Formula  System  Method  Remark  QCC C_Q for Zn-67 [MHz]
amorphous InGaZnO4  Zn atom (bonded to 4 O; 3.77 Å from the defect) at an O vacancy holding one H (charge -1; as H on metal; the missing O was bonded to 1 In, 1 Ga and 1 Zn; nearest metals Ga at 1.8 Å, Zn at 2.1 Å, In at 2.6 Å, Zn at 2.7 Å and Zn at 3.3 Å)  LAK on r2SCAN geometries  such values missed their lab check; a learned potential made the glass; it may ionize in a larger cell; metals trap two of the electrons, and in HSE06 such forms are almost never as stable as charge +1; includes a lasting rearrangement of the glass; the sign means little, as η is near 1  -16.0